monoclinic HfO2 in P21/c, F on O's site next to interstitial H, charge 0, on the O site with 3 Hf at 2.04 to 2.14 Å, atom: F with 3 Hf at 2.15 to 2.28 Å and 5 O at 2.52 to 2.64 Å, part of the defect
functional: PBEsol ΔSCF on r²SCAN geometries
remark: such values missed their lab check, which had only other elements
F 1s binding energy minus that of fluorine substituting for oxygen in charge state +1: -0.56 eV

Al2O3(0001) (α phase, clean surface), F atom (bonded to C, and to Al of the surface) of intact adsorbed CF4, coverage = 0.73/nm2
functional: r²SCAN ΔSCF on r²SCAN+rVV10 geometries
remark: not checked against measurements
F 1s binding energy shift relative to F bonded to C in gas-phase CF4: -0.16 eV
F 1s BE shift, initial-state part (reference: F bonded to C in gas-phase CF4): 1.41 eV
final-state relaxation contribution to the F 1s chemical shift from fluorine bonded to carbon in the free CF4 molecule: -1.57 eV